{"formula": "C49-TiSi2", "case": "(001) face, 3.6 Å thin film", "xc": "PBEsol", "E_vac − EF [eV]": 4.4, "experiment": "TiSi2 (Fddd): work function 3.95 eV"}
{"formula": "SnGeSiN4", "sg": "Cc", "xc": "PBEsol", "unit-cell parameter a [Å]": 6.890, "unit-cell parameter b [Å]": 9.930, "lattice constant c [Å]": 5.954, "crystallographic density Dx [g/cm3]": 5.492, "mean distance to the closest neighbouring atom [Å]": 1.800, "∠(a, c) of the conventional cell [deg]": 125.1}
{"formula": "BaCaTiRuO6", "sg": "Pmmm", "xc": "LDA", "remark": "doubtful: the cell and its end members may not have kept one structure", "enthalpy of mixing ΔH_mix from the P4/mmm end members Ba2TiRuO6 and Ca2TiRuO6 [meV/atom]": 4.307}
{"formula": "InGaN2", "sg": "P3m1", "case": "Zn substituting for In, 1 in 9", "xc": "PBE", "unit-cell parameter a [Å]": 3.372, "lattice constant c [Å]": 5.556, "average distance from the dopant site to its 4 nearest neighbors [Å]": 2.041, "relative change in volume per atom [%]": -1.637}
{"formula": "Tl2ZnI3Cl", "sg": "P21", "xc": "PBE", "crystallographic density Dx [g/cm3]": 5.059, "mean distance to the closest neighbouring atom [Å]": 2.721, "unit-cell parameter a [Å]": 8.101, "unit-cell parameter b [Å]": 7.910, "lattice constant c [Å]": 9.684, "∠(a, c) of the conventional cell [deg]": 109.6}
{"formula": "α-PbF2", "sg": "Pnma", "xc": "PBEsol", "calculated lowest direct bandgap [eV]": 4.462, "experiment": "PbF2 (cubic, Fm-3m): band gap 5.0 eV"}
{"formula": "GaAl2As3", "sg": "I-4m2", "case": "(100) face, 4.0 Å thin film", "xc": "PBE+D3(BJ)", "remark": "doubtful: it includes the strain energy of another functional's geometry", "γ_surf [J/m²]": 0.8}
{"formula": "CdZn3S2Se2", "sg": "P3m1", "case": "neutral Cd-site vacancy (V_Cd), pure-element reservoirs, 32-atom supercell", "xc": "PBE", "formation energy [eV]": 3.5}
{"formula": "SrTiO3", "sg": "P4/mbm", "xc": "WC", "remark": "doubtful: it includes the strain energy of another functional's geometry", "enthalpy of formation [eV atom⁻¹]": -3.3, "experiment": "SrTiO3 (cubic, Pm-3m): formation enthalpy -1670.7 kJ/mol (298 K)"}
{"formula": "TaNbC2", "sg": "R-3m", "case": "(11-20) face, 4.7 Å thin film", "xc": "PBEsol", "mean density of states in a window of roughly ±0.2 eV centred on EF [states/eV per atom]": 0.593}
{"formula": "calcite-type NiCO3", "case": "Au-for-Ni substitution (Au_Ni), 1 out of 8", "xc": "HSE06", "calculated max. energy gap near EF [eV]": 2.339, "calculated electronic gap between occupied and empty levels [eV]": 1.490, "total spin magnetic moment of the cell [Bohr magnetons]": 1, "maximum site-projected spin moment [Bohr magnetons]": 1.743}
{"formula": "Cd2Zn8S8TeSe", "sg": "Pm", "xc": "LDA", "remark": "doubtful: it includes the strain energy of another functional's geometry", "enthalpy of mixing ΔH_mix from the R3m end members CdZn4S4Te and CdZn4S4Se [meV/atom]": 0.403}
{"formula": "NaLuO2", "sg": "I41/amd", "xc": "PBE", "unit-cell parameter a [Å]": 4.532, "lattice constant c [Å]": 10.05, "crystallographic density Dx [g/cm3]": 7.399, "mean distance to the closest neighbouring atom [Å]": 2.237, "shortest interatomic contact [Å]": 2.222}
{"formula": "TiO2-II", "sg": "Pbcn", "case": "(010) surface, 5.6 Å film", "xc": "Buckingham (force field)", "γ_surf [J/m²]": 1.8, "experiment": "TiO2 (rutile, P42/mnm): mean surface energy 2.2 J/m² (surface enthalpy)"}
{"formula": "Al3As2Sb", "sg": "Imm2", "case": "(010) face, 18.8 Å thin film", "xc": "PBE", "ionisation energy [eV]": 4.9}
{"formula": "half-Heusler TaFeSb", "case": "(110) face, 14.7 Å thin film", "xc": "WC", "remark": "doubtful", "E_vac − EF [eV]": 4.0}
{"formula": "Ga3AlN4", "sg": "P3m1", "case": "neutral N-site vacancy (V_N) (site 2 of 4), referenced to the elemental phases, 32 atoms per supercell, biaxial ε∥ = +3% in (0001)", "xc": "r2SCAN", "remark": "doubtful: it includes the strain energy of another functional's geometry", "formation energy [eV]": 4.0}
{"formula": "Hf3Ru3BiP2", "sg": "P-6", "xc": "PET-OMat-S (machine-learned potential)", "bulk modulus B [GPa]": 161}
{"formula": "Al2Cu", "sg": "P-3m1", "case": "Li-for-Cu substitution (Li_Cu), in-plane biaxial strain of +2%, (0001) orientation (pseudocubic {111}), 1-in-9 substitution", "xc": "PBEsol", "unit-cell parameter a [Å]": 2.889, "lattice constant c [Å]": 6.145, "average distance from the dopant site to its 12 nearest neighbors [Å]": 2.742, "relative change in volume per atom [%]": 0.739}
{"formula": "AuCu3-type YSn3", "sg": "Pm-3m", "case": "neutral Sn interstitial, 32-atom cell, Y-rich", "xc": "SevenNet-0 (machine-learned potential)", "formation energy [eV]": 2.1}
{"formula": "MnZn", "sg": "Pm-3m", "case": "(110) face, 10.4 Å thin film", "xc": "PBEsol", "mean density of states in a window of roughly ±0.2 eV centred on EF [states/eV per atom]": 0.784, "near-EF spin polarization [%]": -57.21, "maximum site-projected spin moment [Bohr magnetons]": 3.363}
{"formula": "Zn2STe", "sg": "P3m1", "case": "(11-20) face, 4.0 Å thin film", "xc": "LDA", "calculated lowest direct bandgap [eV]": 3.012}
{"formula": "Sc2In2AlGaN6", "sg": "Pmm2", "case": "Hg-for-In substitution (Hg_In) (site 2 of 2), 1 out of 4", "xc": "AM05", "remark": "doubtful", "total spin magnetic moment of the cell [Bohr magnetons]": 0.338, "maximum site-projected spin moment [Bohr magnetons]": 0.045}
{"formula": "TiMoS2Se2", "sg": "P-6m2", "case": "neutral antisite Mo on the Ti sublattice (Mo_Ti), pure-element reservoirs, 24-atom supercell", "xc": "r2SCAN", "remark": "doubtful: it includes the strain energy of another functional's geometry", "formation energy [eV]": 1.9}
{"formula": "ZnO", "case": "film, in (10-10) orientation,, roughly 8 Å in thickness, outermost O sites occupied by Se", "xc": "PBEsol", "mean distance to the closest neighbouring atom [Å]": 2.021, "thickness d from the bottommost to the topmost atom [Å]": 8.370, "dNN between a substituted site and the rest of the film [Å]": 2.332}
{"formula": "NbCoPb", "sg": "F-43m", "case": "(110) face, 8.5 Å thin film", "xc": "PBE", "E_vac − EF [eV]": 4.2}
{"formula": "2H-GaSb", "case": "(11-20) face, 8.5 Å thin film", "xc": "LDA", "E_vac − E_CBM [eV]": 4.1, "experiment": "GaSb (F-43m): electron affinity 4.08 eV"}
{"formula": "Mo", "sg": "Im-3m", "case": "(001) surface, 6.3 Å film", "xc": "r2SCAN", "mean distance to the closest neighbouring atom [Å]": 2.597, "film thickness (nucleus to nucleus) [Å]": 4.393, "shortest interatomic contact [Å]": 2.597}
{"formula": "LaYTa2O8", "sg": "P2", "xc": "LDA", "average volume per atom [Å^3/atom]": 13}
{"formula": "AsNbS4", "sg": "Cm", "case": "2D form, 1-layer slab", "xc": "LDA", "remark": "doubtful", "mean density of states in a window of roughly ±0.2 eV centred on EF [states/eV per atom]": 0.143}
{"formula": "ZrSn2S3Se3", "sg": "Cm", "case": "2D form, 1-layer slab", "xc": "PBE0@PBE", "remark": "doubtful", "E_vac − E_CBM [eV]": 4.9}
{"formula": "t-ZrO2", "case": "(101) face, 5.9 Å thin film", "xc": "SevenNet-0+D3(BJ) (machine-learned potential)", "γ_surf [J/m²]": 1.2, "experiment": "ZrO2 (tetragonal, P42/nmc): mean surface energy 0.9 J/m² (nanostructure, surface enthalpy, nanocrystalline samples, area from XRD crystallite size, oxide melt solution calorimetry)"}